Computed values

tetragonal PdZr4Mg in No. 123 | r²SCAN | elastic constant (C11) 160 GPa | elastic constant (C12) 54.4 GPa | elastic constant (C13) 82.4 GPa | elastic constant (C33) 75.5 GPa | elastic constant (C44) 66.9 GPa | elastic constant (C66) 30.3 GPa